Calculated properties

An O atom (bonded to 3 In and 1 Zn at 2.04 to 2.31 Å) in amorphous In-Zn-O with In:Zn = 5:1 (melt-quench model no. 3, without defects) was studied in r2SCAN with semicore states (remark: such values missed their lab check; a learned potential made the glass), where its electric quadrupole coupling constant C_Q of the O-17 nucleus equals -1.87 MHz.